Simulation summary

When a Sc_Hf-Mg_Hf pair in polar orthorhombic hafnium oxide in Pca2_1 (charge 0, spin 1/2, about C1 symmetry, nucleus: O with 2 Hf at 2.05 to 2.07 Å and 1 Sc at 2.16 Å, 2.67 Å from the atom with the most spin) is calculated with HSE06 (remark: a lower, rearranged state exists; the electron may be partly the host's own), the atomic p spin population ρp (PAW sphere) is 0.042 electrons.
We ran HSE06 on Mn_Zr in monoclinic zirconia in P2_1/c (charge -1, spin 2, about C1 symmetry, nucleus: O with 3 Zr at 2.09 to 2.19 Å and 1 Mn at 2.28 Å, 2.28 Å from the atom with the most spin) and found that its atomic p spin population ρp (PAW sphere) is 0.028 electrons.
We ran HSE06 on Ni_Ti in rutile titanium dioxide in P4_2/mnm (charge +1, spin 1/2, about C1 symmetry, nucleus: O with 3 Ti at 1.89 to 2.05 Å, 2.78 Å from the atom with the most spin, mean of 2 alike) (remark: this charge is never the stable one; the ground state is unsure) and found that its atomic p spin population ρp (PAW sphere) is 0.019 electrons.
When a La_Zr-La_Zr pair in zircon-type ZrSiO4 (charge -1, spin 1/2, about Cs symmetry, nucleus: O with 1 Si at 1.62 Å and 2 La at 2.39 to 2.41 Å, with the most spin) is calculated with HSE06, the atomic p spin population ρp (PAW sphere) is 0.369 electrons.
We ran HSE06 on Te on O's site in wurtzite ZnO in P63mc (charge +1, spin 1/2, about C1 symmetry, nucleus: O with 4 Zn at 1.94 to 2.00 Å, 3.37 Å from the atom with the most spin) and found that its atomic p spin population ρp (PAW sphere) is 0.049 electrons.
When a Zn_Ga-Ca_Ga pair in wurtzite gallium nitride in P6_3mc (charge -1, spin 1/2, about Cs symmetry, nucleus: N with 2 Ga at 1.92 Å, 1 Zn at 2.03 Å and 1 Ca at 2.23 Å, with the most spin) is calculated with HSE06, the atomic p spin population ρp (PAW sphere) is 0.507 electrons.
We ran HSE06 on a N_O-Al_Si pair in hafnium silicate in I4_1/amd (charge +3, spin 1/2, about C1 symmetry, nucleus: O with 1 N at 1.16 Å and 2 Hf at 2.41 to 2.64 Å, 1.16 Å from the atom with the most spin) and found that its atomic p spin population ρp (PAW sphere) is 0.158 electrons.
When Li on Al's site next to O on N's site in wurtzite AlN in P63mc (charge +1, spin 1, about Cs symmetry, nucleus: N with 3 Al at 1.89 to 1.92 Å and 1 Li at 2.17 Å, with the most spin, mean of 2 alike) is calculated with HSE06, the atomic p spin population ρp (PAW sphere) is 0.486 electrons.
When Bi_Si in low quartz (silica) (charge 0, spin 1/2, about C1 symmetry, nucleus: O with 1 Si at 1.62 Å and 1 Bi at 2.07 Å, 3.94 Å from the atom with the most spin) is calculated with HSE06, the atomic p spin population ρp (PAW sphere) is 0.218 electrons.
We ran HSE06 on a Cu_i-Ga_Al pair in sapphire (alumina) (charge +3, spin 1, about C1 symmetry, nucleus: O with 4 Al at 1.91 to 2.13 Å and 1 Cu at 1.92 Å, 1.92 Å from the atom with the most spin) and found that its atomic p spin population ρp (PAW sphere) is 0.137 electrons.